Crystal; Space group; Case; Method; Remark; Result
C2O4Sn; C2/c, No. 15; (001)-plane biaxial strain: -0.5%; r2SCAN+rVV10; doubtful; directionally averaged hole effective mass (harmonic mean) 1.557 m_e
Cl6InTl; R-3, No. 148; -; SOGGA11; -; K0 22 GPa